Calculated properties

PET-OMat-S (machine-learned potential) run on cubic NiPdSi in F-43m, no. 216 finished: lowest zone-centre optic mode frequency (negative when imaginary) = 196.4 cm⁻¹
PET-OMAD-S (machine-learned potential) run on trigonal B3PAsSb in P3m1, no. 156 finished: compression modulus = 131 GPa